Simulation summary

- Ca3Fe2O12Te2 in I41/acd: DFT (r2SCAN) net magnetic moment μ 0.0 μB/atom
- Br6Ca2Sn in R-3m: r2SCAN+rVV10 net magnetic moment μ 0.0 μB/atom